Computed values

Formula	Space group	Case	Theory	Remark	Result
gaseous SiH3(dmae)⁺	-	doublet, rearranged, cation of: (2-dimethylaminoethoxy)silane	ωB97X-D3(BJ)	-	E_ZPE 4.808 eV
rhombohedral ZnInGaO4	R3m, rhombohedral	interstitial hydrogen atom, ordered structure, charge state +1, phonon-carrier scattering neglected, defect concentration 1×10²⁰ cm⁻³, directionally averaged	PBEsol (partly with r2SCAN force constants) + T-matrix and Boltzmann transport	the same calculation in r2SCAN missed its lab check on dopants that give free carriers; the defect's scattering is probably a little low; the real, disordered material conducts heat much less well; rough, as an atom is too loosely held to be harmonic	phonon thermal conductivity at 200 K 25.8 W/m-K; phonon thermal conductivity at 400 K 12.5 W/m-K; phonon thermal conductivity at 600 K 8.36 W/m-K
gas-phase reaction SnCpMe3 → SnMe3 + Cp	-	-	ωB97M-V//PBE0-D3(BJ)	not checked against measurements	BDE_298 240.2 kJ/mol; Gibbs free energy of reaction at 298 K and 1 bar 187 kJ/mol; Gibbs free energy of reaction at 500 K and 1 bar 149 kJ/mol; Gibbs free energy of reaction at 700 K and 1 bar 112 kJ/mol
clean W(110)	-	(cyclopentadienyl)tris(dimethylamido)zirconium adsorbed on a full inhibitor layer of aniline (bound by aniline → C6H6N* + ½ H2; 2.0 per nm²), less one molecule per cell,, 1.48 nm² surface unit cell	optB88-vdW//r2SCAN+rVV10	not checked against measurements	non-dissociative adsorption energy (negative if bound) -1.35 eV